First-principles data

Formula, System, Method, Remark, Result
a Si vacancy near the interface of Al2O3 on 4H-SiC(0001), "5.9 Å into the 4H-SiC from interface 1, the Si face, (0001), of 4H-SiC against Al2O3, at a site bonded to 4 C", hybrid DFT (HSE06), one site in one model; the defect moves or rebonds away from this site; this method missed its lab check, isotropic C-13 hyperfine coupling of the atom with the most spin at charge state +1 160.2 MHz
Si vacancy with added 3 H near the interface of SiO2 on 4H-SiC(11-20), distance 2.3 Å from interface 1 into 4H-SiC, hybrid DFT (HSE06), one site in one model; this method missed its lab check, isotropic C-13 hyperfine coupling of the atom with the most spin at charge state 0 84.5 MHz